* low-density a-InGaZnO₄ (ρ = 5.53 g/cm³), O atom (bonded to 2 In and 1 Ga; 3.95 Å from the defect) at an O vacancy (charge +2; the missing O was bonded to 3 In and 1 Zn; nearest metals In at 2.2 Å, In at 2.4 Å, In at 2.8 Å, In at 3.3 Å and Zn at 3.5 Å): r²SCAN (remark: such values missed their lab check; a learned potential made the glass; includes a lasting rearrangement of the glass) C_Q(¹⁷O) 5.19 MHz, quadrupolar asymmetry 0.10